Simulation summary

Within r²SCAN+U, PbBi₂NiO₆ (R3) is found to have a Bader volume averaged over Pb sites of 14.1 Å³, a Bader volume averaged over Bi sites of 18.7 Å³, a Bader volume averaged over Ni sites of 9.4 Å³ and a Bader volume averaged over O sites of 13.0 Å³.
hexagonal diterbium trioxide was studied in r²SCAN, where its Bader volume averaged over Tb sites equals 13.9 Å³ and its Bader volume averaged over O sites equals 13.6 Å³.
Within r²SCAN, HfMoAg (P4/nmm) is found to have a Bader volume averaged over Hf sites of 14.8 Å³, a Bader volume averaged over Mo sites of 19.3 Å³ and a Bader volume averaged over Ag sites of 19.4 Å³.
NbRu₂Cu (P4/mmm) was studied in r²SCAN, where its Bader volume averaged over Nb sites equals 12.2 Å³, its Bader volume averaged over Ru sites equals 16.1 Å³ and its Bader volume averaged over Cu sites equals 11.7 Å³.
Within r²SCAN+rVV10, C18H13N5 (P-1) is found to have a Bader volume averaged over C sites of 9.8 Å³, a Bader volume averaged over H sites of 6.3 Å³ and a Bader volume averaged over N sites of 19.7 Å³.
InTaVO₆ (C2/c) was studied in r²SCAN+U, where its Bader volume averaged over In sites equals 11.8 Å³, its Bader volume averaged over Ta sites equals 8.9 Å³, its Bader volume averaged over V sites equals 6.8 Å³ and its Bader volume averaged over O sites equals 12.7 Å³.
Ba₃Al₂MoO₈ (P3̄m1) was studied in r²SCAN+U, where its Bader volume averaged over Ba sites equals 22.8 Å³, its Bader volume averaged over Al sites equals 3.5 Å³, its Bader volume averaged over Mo sites equals 10.4 Å³ and its Bader volume averaged over O sites equals 15.0 Å³.
C2H10N2O12S4Zn3 (C2/c) was studied in r²SCAN+rVV10, where its Bader volume averaged over N sites equals 12.3 Å³, its Bader volume averaged over H sites equals 3.8 Å³, its Bader volume averaged over Zn sites equals 10.3 Å³, its Bader volume averaged over C sites equals 7.6 Å³, its Bader volume averaged over S sites equals 13.3 Å³ and its Bader volume averaged over O sites equals 15.3 Å³.
Within r²SCAN+rVV10, potassium thioarsenite (P2₁3) is found to have a Bader volume averaged over K sites of 21.7 Å³, a Bader volume averaged over As sites of 25.6 Å³ and a Bader volume averaged over S sites of 36.7 Å³.
Within r²SCAN+U+rVV10, Tl2MgMnBr6 (P21/c) is found to have a Bader volume averaged over Tl sites of 30.7 Å³, a Bader volume averaged over Mg sites of 6.0 Å³, a Bader volume averaged over Mn sites of 12.2 Å³ and a Bader volume averaged over Br sites of 34.5 Å³.
Within r²SCAN, Y₅Rh₂Ir (Pbam) is found to have a Bader volume averaged over Y sites of 17.2 Å³, a Bader volume averaged over Rh sites of 34.9 Å³ and a Bader volume averaged over Ir sites of 37.8 Å³.
Within r²SCAN, ZrRuIrIn (F4̄3m) is found to have a Bader volume averaged over Zr sites of 12.2 Å³, a Bader volume averaged over Ru sites of 18.6 Å³, a Bader volume averaged over Ir sites of 21.8 Å³ and a Bader volume averaged over In sites of 14.9 Å³.